First-principles data

A neutral P vacancy (site 5 of 5) in Ba2P7Br (P21/m) (40-atom cell, chemical potentials of the pure elements) was studied in vdW-DF2 (remark: doubtful: it includes the strain energy of another functional's geometry), where its formation energy E_f equals 1.28 eV. Within HSE06, a neutral Hg vacancy (site 3 of 3) in CdHg2Te3 (Pmm2) (calculated in a cell of 24 atoms) is found to have a calculated largest Eg near the Fermi energy of 0.601 eV and a calculated HOMO-LUMO gap of 0.000 eV. Ga on the B site (next to 2 As and 2 Sb) in B5P2As2Sb (Imm2) (1 of 25 replaced) was studied in r2SCAN, where its unit-cell parameter a equals 3.400 Å, its b-axis length equals 3.395 Å, its c-axis lattice parameter equals 24.20 Å, its average distance from the dopant site to its 4 nearest neighbors equals 2.362 Å and its relative variation of the volume per atom equals 2.295 %. A (010) film of AgCo2NiF8 (about 10 Å thick (on the ordered crystal's own axes), with H for the outermost F) was studied in HSE06, where its calculated E_gap equals 0.00 eV. P on the Se site (site 2 of 6) in In3AlSe6 (Cm) (1 of 18 replaced) was studied in r2SCAN+rVV10, where its M_tot per cell equals 1 μB and its maximum spin magnetic moment on a single atom equals 0.523 μB. Within HLE16, SnCd3Se4 (I-42m) is found to have an electron effective mass of 0.81 m0. Within PBEsol, Ga on the Al site (next to 8 Ni) in Ni3CuAl4 (Pmmm) (1 of 16 replaced) is found to have a DOS within ~0.4 eV of EF of 0.339 states/eV per atom. Within HSE06, Cu on the Ta site in Ba2LaTaO6 (R-3) (1 of 4 replaced) is found to have a calculated largest Eg near the Fermi energy of 2.946 eV and a calculated HOMO-LUMO gap of 1.282 eV. NbW3Al2N6 (R3) was studied in PBEsol, where its incompressibility equals 259 GPa. Within PBEsol, a (10-10)-oriented surface of Rh3Cu (R-3m) (7.7 Å thick layer) is found to have a workfunction of 4.93 eV. Ni on the Ge site in thortveitite-type scandium pyrogermanate (1 of 8 replaced) was studied in PBEsol+DMFT, where its maximum long-time d-shell magnetic moment in the paramagnetic phase equals 1.704 μB and its largest instantaneous d-shell magnetic moment equals 1.978 μB. A (110)-oriented surface of YZrN2 (P4/mmm) (4.7 Å thick layer) was studied in HSE06, where its calculated E_gap equals 0.00 eV. A sheet of SnPtO4 (C2/m) (1 layer) was studied in LDA, where its calculated minimum direct band gap equals 2.073 eV. Within r2SCAN, Cd substituting for Sn in Y6CoSn2 (P31m) (1 in 6) is found to have a unit-cell parameter a of 8.487 Å, a c-axis lattice parameter of 3.923 Å, an average distance from the dopant site to its 9 nearest neighbors of 3.296 Å and a relative variation of the volume per atom of -0.052 %. Within PET-OMat-S (machine-learned potential), Zr6B2CS3 (C2/m) (remark: without LO-TO splitting) is found to have a highest phonon wavenumber at q = 0 (without LO–TO splitting) of 556 cm^-1. Pd6MnCoPt2Ni14 (Fmm2) was studied in PET-OMat-S (machine-learned potential), where its shear sound speed (polycrystalline) equals 2.700 km/s and its elastic Debye temperature θD equals 386.2 K.